DFT results

Al₃NTe₃ in No. 176 by r2SCAN+rVV10 -> enthalpy of formation -0.74 eV/atom
O₇Ta₂Ti in No. 52, spin-restricted by r2SCAN+rVV10 -> atomic volume 11.3 Å³ per atom